Calculated properties

[GAM] Cs4KCuO2Te (P4/mmm, no. 123): volume = 39.2 Å³ per atom
[PET-OMat-S (machine-learned potential)] Ca2Mg3Y (P4/mmm): volume = 29.8 Å³ per atom
[PET-OMat-S (machine-learned potential)] Y2Ir6B (Fm-3m, no. 225): volume = 15.6 Å³ per atom
[PET-MAD-S 1.6 (machine-learned potential)] La2Pt3HgSn4 (P-4m2, no. 115): volume = 23.5 Å³ per atom
[SevenNet-0 (machine-learned potential)] Cs2KCrBr6 (Fm-3m, no. 225): volume = 37.6 Å³ per atom
[MACE-MPA-0+D3(BJ) (machine-learned potential)] AgZnGaTe3 (Cm, no. 8): volume = 29.7 Å³ per atom
[DFT-r2SCAN] HgSnBi2 (Fm-3m, no. 225): volume = 28.8 Å³ per atom
[DFT-PBEsol] Mn5Fe2 (C2/c): volume = 10.2 Å³ per atom
[SevenNet-l3i5 (machine-learned potential)] NiMo3Al2B4 (Cm, no. 8): volume = 10.8 Å³ per atom
[PET-MAD-S 1.6 (machine-learned potential)] Ru3Al2Ge (P2/m, no. 10): volume = 13.3 Å³ per atom
[DFT-HSE06] InAl2N3 (Pmn21): volume = 11.9 Å³ per atom
[DFT-PBEsol] MgCd3Te4 (P-43m, no. 215): volume = 34.0 Å³ per atom